Computed values

## Ge2ScBiSeTe4 [Cm]
PET-OMat-S (machine-learned potential) results
remark: doubtful: the cell and its end members may not have kept one structure
energy of mixing from Ge2Bi2SeTe4 and Ge2Sc2SeTe4 in the Cm structure: 10.60 meV/atom